Ag<sub>2</sub>LaMg<sub>2</sub> (#139) by r2SCAN -> reflectivity at 450 nm 58 %, reflectivity at 550 nm 63 %, reflectivity at 633 nm 68 %, reflectivity at 650 nm 69 %
MgCoP4O12 (C2/c) by r2SCAN+U shifted to the HSE06 gap -> refractive index at 589 nm nearly normal to the bc plane 1.61, n<sub>b</sub>(589 nm) 1.62, n (λ = 589 nm, E at 9° to c) 1.64
As<sub>3</sub>Ca<sub>7</sub>N<sub>2</sub> (#65) by r2SCAN+rVV10 -> number of electrons in occupied 4s states per As atom 1.8, DOS-weighted average of E − E<sub>F</sub> over occupied As 4s states -9.48 eV, number of electrons in occupied 4p states per As atom 4.7, DOS-weighted average of E − E<sub>F</sub> over occupied As 4p states -1.38 eV, number of electrons in occupied 2p states per N atom 4.9, DOS-weighted average of E − E<sub>F</sub> over occupied N 2p states -1.39 eV
GdRuSi (P4/nmm) by r2SCAN -> elastic stiffness C11 217 GPa, elastic stiffness C12 78.6 GPa, elastic stiffness C13 56.9 GPa, elastic stiffness C33 123 GPa, elastic stiffness C44 44.9 GPa, elastic stiffness C66 109 GPa